rhombohedral Rh4Ni (R-3m, no. 166) | PET-OMat-S (machine-learned potential) (remark: without LO-TO splitting) | top zone-centre optical mode: 253 cm^-1
monoclinic Y2Mn2Ga2Si (C2/m, no. 12) | DFT-PBEsol (remark: without LO-TO splitting) | top zone-centre optical mode: 484 cm^-1
tetragonal TiCuSiP (P4/nmm, no. 129) | GAM (remark: without LO-TO splitting) | top zone-centre optical mode: 479 cm^-1
cubic CoPt7 (Fm-3m, no. 225) | DFT (LDA) (remark: without LO-TO splitting) | top zone-centre optical mode: 217 cm^-1
monoclinic K2FeO2F4 (C2/m, no. 12) | MACE-MPA-0 (machine-learned potential) (remark: doubtful: it relaxed to a cell whose proportions differ from the given one's by over 8%; without LO-TO splitting) | top zone-centre optical mode: 450 cm^-1
trigonal RuGe4 (P3121, no. 152) | PET-OMat-S (machine-learned potential) (remark: without LO-TO splitting) | top zone-centre optical mode: 243 cm^-1
triclinic C6H10ClNPbS2 (P-1, no. 2) | PET-OMAD-S+D3(BJ) (machine-learned potential) (remark: without LO-TO splitting) | top zone-centre optical mode: 3018 cm^-1
tetragonal BaLaFeRuO6 (I-4, no. 82) | MACE-MPA-0 (machine-learned potential) (remark: without LO-TO splitting) | top zone-centre optical mode: 611 cm^-1
LuAlCl6 (C2) | PET-OMAD-S+D3(BJ) (machine-learned potential) (remark: without LO-TO splitting) | top zone-centre optical mode: 368 cm^-1
monoclinic NbVO5 (Cc, no. 9) | PET-OMAD-S (machine-learned potential) (remark: without LO-TO splitting) | top zone-centre optical mode: 941 cm^-1
Ba3SSe2 (Immm) | PET-OMAD-S (machine-learned potential) (remark: without LO-TO splitting) | top zone-centre optical mode: 172 cm^-1
tetragonal In4SnSb2Se (I-42m, no. 121) | DFT-PBEsol (remark: without LO-TO splitting) | top zone-centre optical mode: 183 cm^-1